Simulation summary

Formula  Symmetry  Method  Remark  Result
GaPV2O8  C2/m  DFT-r2SCAN  without LO-TO splitting  maximum zone-center phonon frequency (no LO-TO splitting) 932 cm^-1
hexagonal LaZnAs  P6₃/mmc  optPBE-vdW  -  lowest zone-center optical phonon frequency (negative if imaginary) -41.80 cm^-1